Compound	Symmetry	Case	Theory	Remark	Result
Zr6CoIn2	P-62m, No. 189	-	BEEF-vdW	-	density of states within about 0.4 eV of the Fermi level 1.168 states/eV per atom
Si3C2Ge	P2, No. 3	Bi dopant on a Ge site, 1 of 4 replaced	DFT-r2SCAN	-	density of states within about 0.4 eV of the Fermi level 0.080 states/eV per atom
TaTi3Si2Ge2	Pmm2, No. 25	neutral Ta on the Ge site (site 1 of 2), supercell size: 32 atoms	DFT (LDA)	-	density of states within about 0.4 eV of the Fermi level 0.677 states/eV per atom
ZrWMo2S8	P3m1, No. 156	-	DFT-r2SCAN	-	density of states within about 0.4 eV of the Fermi level 0.135 states/eV per atom
Mn3Se4Te2	P3m1, No. 156	neutral Te on the Se site (site 1 of 4), supercell size: 36 atoms	DFT (LDA)	-	density of states within about 0.4 eV of the Fermi level 0.743 states/eV per atom; spin polarisation near the Fermi level -19.76 %; net spin moment of the cell 34.02 μB; largest spin moment on one atom 3.013 μB
Mg6VFeO8	P4/mmm	neutral Mg vacancy (site 3 of 3), 32-atom cell	DFT (LDA)	-	density of states within about 0.4 eV of the Fermi level 0.374 states/eV per atom; spin polarisation near the Fermi level 4.48 %; net spin moment of the cell 12.11 μB; largest spin moment on one atom 3.539 μB
Ta2MoSe4Te2	P3m1	neutral Ta vacancy (site 1 of 2), 36-atom cell	DFT-HSE06	doubtful: the cells may differ in a second way, such as a distortion that only some of them made, so their differences needn't come from the stated change	density of states within about 0.4 eV of the Fermi level 0.408 states/eV per atom
NbMoS2Se2	P-6m2, No. 187	In dopant on a Mo site, 1 of 4 replaced	TPSS	doubtful: the cells may differ in a second way, such as a distortion that only some of them made, so their differences needn't come from the stated change	density of states within about 0.4 eV of the Fermi level 0.666 states/eV per atom
ZrTa2WC4	C2/m, No. 12	-	BEEF-vdW	-	density of states within about 0.4 eV of the Fermi level 0.366 states/eV per atom
Ca3N	P63/mcm, No. 193	C dopant on a N site, 1 of 6 replaced	r2SCAN+rVV10	-	density of states within about 0.4 eV of the Fermi level 0.504 states/eV per atom
Ta2Mo	P-3m1, No. 164	W dopant on a Ta site (next to 6 Mo and 2 Ta), 1 of 24 replaced	HSE12	-	density of states within about 0.4 eV of the Fermi level 0.701 states/eV per atom
TlSe-type InGaSe2	I4/mcm	Sn substituting for Ga, 1 in 8	DFT-r2SCAN	-	density of states within about 0.4 eV of the Fermi level 0.065 states/eV per atom
Pt7PdGe3Si5	Pm	neutral Pd-on-Ge antisite (next to 2 Ge, 2 Pd and 4 Pt), 32-atom cell	DFT-r2SCAN	-	density of states within about 0.4 eV of the Fermi level 0.235 states/eV per atom
MnCo4Ga3	R-3m, No. 166	-	DFT-PBEsol	doubtful: the average over energy may be far from the value at the Fermi level itself, and can even change the other way	density of states within about 0.4 eV of the Fermi level 0.625 states/eV per atom; spin polarisation near the Fermi level 32.80 %
Ni4Ag3In3	P-3m1, No. 164	-	TM	-	density of states within about 0.4 eV of the Fermi level 0.587 states/eV per atom
SnPtS2Te2	P3m1, No. 156	-	r2SCAN+rVV10	-	density of states within about 0.4 eV of the Fermi level 0.251 states/eV per atom
Zr4Co7Ge6	Im-3m, No. 229	Ir dopant on a Co site (6-fold site), 1 of 14 replaced	DFT-PBEsol	-	density of states within about 0.4 eV of the Fermi level 0.539 states/eV per atom
Ba4Ca5	I4/mmm, No. 139	Y dopant on a Ba site, 1 of 12 replaced	DFT-r2SCAN	-	density of states within about 0.4 eV of the Fermi level 1.474 states/eV per atom
Ni2In2Bi	P3m1, No. 156	-	DFT-PBEsol	-	density of states within about 0.4 eV of the Fermi level 0.505 states/eV per atom
Sr3Au2Sn2	C2/m	neutral Au-on-Sn antisite, 28-atom cell	HISS	-	density of states within about 0.4 eV of the Fermi level 0.366 states/eV per atom
Zn2Sn2PBiSb2	C2, No. 5	-	vdW-DF3-opt1	-	density of states within about 0.4 eV of the Fermi level 0.080 states/eV per atom
BaPd6Sb4	P-6m2, No. 187	As dopant on a Sb site (9-fold site), 1 of 12 replaced	DFT (LDA)	-	density of states within about 0.4 eV of the Fermi level 0.507 states/eV per atom
TaNbS4	I41md, No. 109	-	MS1	-	density of states within about 0.4 eV of the Fermi level 0.500 states/eV per atom
Ti2VSi2	P4/mbm	As substituting for Si, 1 in 12	MS-B86bl	-	density of states within about 0.4 eV of the Fermi level 0.560 states/eV per atom
Hf4FePt	P4/mcc	-	TM	-	density of states within about 0.4 eV of the Fermi level 1.031 states/eV per atom
ScTiCu4Al2	P4/mmm, No. 123	Si dopant on an Al site (14-fold site), 1 of 8 replaced	rMS-RPBEl	-	density of states within about 0.4 eV of the Fermi level 0.301 states/eV per atom
alpha-Sr2VO4	-	Sc dopant on a vanadium site, 1 of 5 replaced	DFT-r2SCAN	-	density of states within about 0.4 eV of the Fermi level 0.188 states/eV per atom; spin polarisation near the Fermi level 92.47 %; net spin moment of the cell 3 μB; largest spin moment on one atom 0.637 μB
Ca2In8Sn	Cmmm, No. 65	Sr dopant on a Ca site, 1 of 6 replaced	HISS	-	density of states within about 0.4 eV of the Fermi level 0.417 states/eV per atom
Y8SbTe4Se3	R-3m, No. 166	-	r2SCAN+SOC	-	density of states within about 0.4 eV of the Fermi level 0.435 states/eV per atom
GdPd2Ga3	P6/mmm, No. 191	-	DFT-PBEsol	-	density of states within about 0.4 eV of the Fermi level 0.479 states/eV per atom; spin polarisation near the Fermi level -21.16 %; shear modulus (Hill average) 59.42 GPa; Young's modulus (Hill average) 153.5 GPa; elastic constant C11 189.6 GPa; elastic constant C12 76.63 GPa
CaY3Pt8	P3m1	-	r2SCAN+rVV10	-	density of states within about 0.4 eV of the Fermi level 0.580 states/eV per atom
MgInAl	I4mm	neutral Mg-on-Al antisite, 27-atom cell	r2SCAN+D3(BJ)	-	density of states within about 0.4 eV of the Fermi level 0.413 states/eV per atom